DFT results

Crystal	Space group	System	Method	Remark	Highest Γ-point phonon frequency [1/cm]
PuCo₃C	Pm-3m	-	PBEsol	without LO-TO splitting	497
NbTi₂Si₂C₅	P3m1	-	PBEsol	without LO-TO splitting	768
In₈P₃Sb₅	Cm	Cm ordering, 54% unlike pairs	PET-OMat-S (machine-learned potential)	without LO-TO splitting	290
RhCu₂Al₄	Cmmm	-	PET-OMat-S (machine-learned potential)	without LO-TO splitting	367
AuHgS	Cmcm	-	PET-OMAD-S (machine-learned potential)	doubtful: it relaxed to a cell whose proportions differ from the given one's by over 8%; without LO-TO splitting	351
PtCo₅	P-62m	-	PBEsol	without LO-TO splitting	278
Fe₆Si	R-3m	-	MACE-MPA-0 (machine-learned potential)	without LO-TO splitting	292
KZn₄As₃	P4/mmm	-	PET-OMat-S (machine-learned potential)	without LO-TO splitting	210
SnGeSi10	P3m1	-	SevenNet-0 (machine-learned potential)	without LO-TO splitting	413
manganese silicon nitride	P6₃/mmc	-	SevenNet-l3i5 (machine-learned potential)	not the ground state; doubtful: it relaxed to a cell whose proportions differ from the given one's by over 8%; without LO-TO splitting	1137
Au2CdGeS4	I-42m	-	r2SCAN	without LO-TO splitting	348
Ag₅RhPt₂	P3m1	-	MACE-MPA-0 (machine-learned potential)	without LO-TO splitting	157